{"formula": "MoO9W2", "sg": "Cmmm", "case": "+4.5% biaxial strain in the (001) plane", "xc": "DFT (PBEsol)", "cell length a [angstrom]": 7.741, "cell length b [angstrom]": 13.37, "cell parameter along the c axis [angstrom]": 3.784, "volumetric mass density [g/cc]": 5.152, "mean nearest-neighbour (NN) spacing [angstrom]": 1.932, "smallest first-neighbour distance of oxygen [angstrom]": 1.892}